Simulation summary

[SCAN] BaSrZrGeO6 (F-43m), using the BaSrZrSnO6 cell parameters: computed direct band gap = 3.616 eV
[DFT-HSE06] ordered Ge0.5Si0.5P (P3m1): computed direct band gap = 1.704 eV